First-principles data

Task: estimate the GAM result for the Br$_6$SeTl$_2$ (101) surface in I4/m, no. 87 (slab thickness = 11.8 Å).
Answer: electron affinity (EA) 4.5 eV

Q: What does r²SCAN give for the Mo$_7$W$_5$ (100) surface in C2/m, no. 12 (slab thickness = 20.0 Å)?
A: The avg. NN distance r$_{NN}$ is 2.700 angstrom, the geometric slab thickness excluding atomic radii is 17.72 angstrom and the minimum distance between any two atoms is 2.654 angstrom.

Task: estimate the mBEEF result for the FePtTi$_2$ (110) surface in P4/mmm, no. 123 (slab thickness = 6.0 Å) (remark: doubtful: it includes the strain energy of another functional's geometry).
Answer: γ$_{surf}$ 2.2 J/m^2

Q: What does PET-OMat-S (machine-learned potential) give for CoNi2RuCu3 in Imm2?
A: The E$_f$ is 0.2 eV atom⁻¹.